Calculated properties

| Crystal | Space group | System | Method | Remark | Result |
|---|---|---|---|---|---|
| CrPdFe2Ni2 | #44 | - | HSE06 | not the ground state | atomic volume 13.3 Å3/atom |
| B3N2P | #21 | - | PBEsol | without LO-TO splitting | highest phonon wavenumber at q = 0 (without LO–TO splitting) 1092 cm^-1 |
| HfZr2GeC4 | #156 | - | PBEsol | - | Debye temperature derived from elastic moduli 366.0 K |
| Sc4TiVNi6 | C2/m | at 15 GPa | r2SCAN | without LO-TO splitting | highest phonon wavenumber at q = 0 (without LO–TO splitting) 325 cm^-1 |
| K2CdSiS4 | #121 | - | PBEsol | - | formation energy -1.00 eV per atom |
| Ba3SrI4Br4 | #6 | - | r2SCAN | - | volumetric mass density 4.968 g cm⁻³; mean nearest-neighbour distance 3.370 Å; lattice parameter along the a axis 8.718 Å; b 5.055 Å; length of lattice vector c 10.06 Å; angle between the a and c axes of the conventional cell 90.42 deg |
| Ag2O3 (disilver trioxide) | #43 | - | r2SCAN | - | shear modulus (VRH average) 38.76 GPa; modulus of elasticity (Hill average) 102.5 GPa; ν_VRH 0.322; longitudinal sound speed in the polycrystalline material 4.589 km/s; isotropic aggregate VS 2.351 km/s |
| La2CrMoO8 | #5 | +3% uniaxial strain along [001] | SevenNet-0 (machine-learned potential) | - | atomic volume 14.0 Å3/atom |